DFT results

We ran LC-ωPBE-D3(BJ)/SMD//B3LYP-D4 on the wet HF etch of the Si-O bond in SiH(CH₃)₂-OSiH₃, a cluster representing a silylated oxide or low-k film (3 further explicit waters, etchant at 1 mol/L, associative path) (remark: this method missed its lab check; the change with temperature is unreliable) and found that its log10 of the per-bond transition state theory rate in s⁻¹ at 80 °C in 1 M etchant is -1.6.
When the aqueous cleavage of the Si-N bond of Si(OSiH3)(NH2)2-NHSiH3 (a cluster model of silicon oxynitride) by water (helped by H3PO4) (3 further explicit waters, etchant at 1 mol/L, associative path) is calculated with ωB97M-V/C-PCM//B3LYP-D4 (remark: this method missed its lab check; the change with temperature is unreliable; probably overstates the barrier, as another protonated group would leave first; another of the molecules may react from a side branch more easily; ωB97M-V's Si-N barriers are far below those from measured etch rates), the log10 of the per-bond transition state theory rate in s⁻¹ at 80 °C in 1 M etchant is 2.7 and the log10 of the per-bond transition state theory rate in s⁻¹ at 160 °C in 1 M etchant is 4.4.
When W–O bond cleavage in WO₂(OH)-OWO₂OH (a cluster model of WO₃) by H₃PO₄ in aqueous solution (2 further explicit waters, etchant at 1 mol/L, a path on which the metal first binds the new group) is calculated with LC-ωPBE-D3(BJ)/SMD//B3LYP-D4 (remark: this method missed its lab check; the change with temperature is unreliable; the metal has fewer neighbors than in many solids, so may react far more easily than its film; the metal may hold too few waters; ωB97M-V's barriers on metals are below measured ones; forms with a further bridge, which can be much lower, were left out), the log10 of the per-bond transition state theory rate in s⁻¹ at 80 °C in 1 M etchant is 7.4 and the log10 of the per-bond transition state theory rate in s⁻¹ at 160 °C in 1 M etchant is 8.3.
We ran LC-ωPBE-D3(BJ)/SMD//B3LYP-D4 on the aqueous oxidation of the Si-H bond of SiH3-H by peracetic acid with HF (3 further explicit waters, etchant at 1 mol/L, its parts already together, one-step oxidation) (remark: this method missed its lab check; the change with temperature is unreliable) and found that its per-bond log10 TST rate (rate in s⁻¹) for 1 M preassociated etchant at T = 80 °C is -11.2.
When the aqueous cleavage of the Si-C bond of Si(OH)3-CH3 (a cluster model of a low-k organosilicate) by F⁻ (2 further explicit waters, etchant at 1 mol/L, associative path) is calculated with ωB97M-V/C-PCM//B3LYP-D4 (remark: this method missed its lab check; the change with temperature is unreliable), the log10 of the per-bond transition state theory rate in s⁻¹ at 80 °C in 1 M etchant is -9.3.
We ran PBE0-D3(BJ)/SMD//B3LYP-D4 on aqueous-phase In–O bond scission by HF + H₃O⁺ in the In₂O₃ model cluster InCl₂(H₂O)-OIn(OH)₂(H₂O) (3 further explicit waters, etchant at 1 mol/L, its parts already together, a path on which the metal first binds the new group) (remark: this method missed its lab check; the change with temperature is unreliable; the metal has fewer neighbors than in many solids, so may react far more easily than its film; the metal may hold too few waters; ωB97M-V's barriers on metals are below measured ones; forms with a further bridge, which can be much lower, were left out) and found that its per-bond log10 TST rate (rate in s⁻¹) for 1 M preassociated etchant at T = 80 °C is 7.2.
When the aqueous oxidation of the Si-H bond in SiH₃-H by H₂O₂ with HCl (3 further explicit waters, etchant at 1 mol/L, its parts already together, one-step oxidation) is calculated with LC-ωPBE-D3(BJ)/SMD//B3LYP-D4 (remark: this method missed its lab check; the change with temperature is unreliable), the per-bond log10 TST rate (rate in s⁻¹) for 1 M preassociated etchant at T = 80 °C is -12.9.
When H₂F₃⁻ attack on the Si-O bond of Si(OH)₂-O in the Si(OH)₂O(SiH₂O)₃ ring, a cluster model of SiO₂, in water (3 further explicit waters, etchant at 1 mol/L, associative path) is calculated with r2SCAN-D4/SMD//B3LYP-D4 (remark: this method missed its lab check; the change with temperature is unreliable), the log10 of the per-bond transition state theory rate in s⁻¹ at 80 °C in 1 M etchant is 6.4.